DFT results

Calculations on Ga2AlSb3 (space group I-4m2) with HSE06@PBE yield a calculated Eg of 1.02 eV.

Calculations on ordered Sn0.2Si0.8C (space group P3m1) (+1.5% axial strain in the [11-20] direction) with HSE06@PBE yield a calculated Eg of 1.73 eV.

With PBE, we obtain for Ta6AuAg (space group Pm-3) a calculated Eg of 0.00 eV.

Calculations on ordered CdTe0.5S0.5 (space group P4/mmm) with rev-vdW-DF2 yield a calculated Eg of 0.00 eV.

With HSE06@PBE, we obtain for NaAlTe2 (space group I4/mcm) (-0.5% biaxial strain parallel to (001)) a calculated Eg of 1.88 eV.

With HSE06, we obtain for alpha-WO3 (space group P4/nmm) a calculated Eg of 1.69 eV. When WO3 (P21/c) is measured, the band gap is 2.7 eV (indirect).

With PBEsol, we obtain for LiHg5O3F5 (space group R3m) a calculated Eg of 0.00 eV.

With HSE06@PBE, we obtain for GeSi2 (space group P-3m1) (-1% biaxial strain parallel to (0001)) a calculated Eg of 1.03 eV.

Calculations on LiBaLaTeO6 (space group F-43m) with r²SCAN+D4 yield a calculated Eg of 4.04 eV.

Calculations on GaAl7N8 (space group Pm) with PBEsol0 yield a calculated Eg of 5.70 eV.

Calculations on CuGe2N3 (space group Cmc2_1) (-0.8% biaxial strain parallel to (001)) with PBE yield a calculated Eg of 0.00 eV.

Calculations on GeZrO3 (space group Pm-3m) (at the lattice parameters of GeTiO3) with PBE yield a calculated Eg of 1.75 eV.

With B3LYP, we obtain for ordered Hf0.75Ti0.25O2 (space group P-42m) (at the lattice parameters of Hf3ZrO8) a calculated Eg of 5.24 eV.

With PBE0@PBE, we obtain for rock-salt AgCl (+1.5% biaxial strain parallel to (110)) a calculated Eg of 2.99 eV. Experiment gives unstrained AgCl (Fm-3m) a band gap of 3.2 eV (298 K).

Calculations on ordered Sn0.25Ge0.75 (space group P6_3mc) with LDA yield a calculated Eg of 0.00 eV.

Calculations on Sr2HfGeO6 (space group Fm-3m) with r²SCAN+rVV10 yield a calculated Eg of 5.38 eV.